Cs2TlBiI6 (C2/m) was studied in r2SCAN+rVV10, where its atomic volume equals 47.6 Å3/atom.
CdI2-type TiCl$_2$ was studied in r2SCAN+U+rVV10, where its atomic volume equals 22.9 Å3/atom.
orthorhombic CsAs$_2$F$_7$ (No. 42) was studied in DFT-r2SCAN, where its atomic volume equals 18.6 Å3/atom.
Within DFT-r2SCAN, rhombohedral CsK$_2$Ag$_3$P$_2$ (No. 166) is found to have an atomic volume of 27.7 Å3/atom.